Crystal & System & Functional & Remark & Quadrupole coupling C_Q of ¹⁷O [MHz] & Field-gradient asymmetry η \\
\hline
amorphous InGaZnO4 of low density (5.53 g/cm³) & O atom (bonded to 2 In and 2 Zn at 1.91 to 2.25 Å), defect-free, quenched sample 1 & r²SCAN & such values missed their lab check; a learned potential made the glass; the sign means little, as η is near 1 & -1.87 & 0.96 \\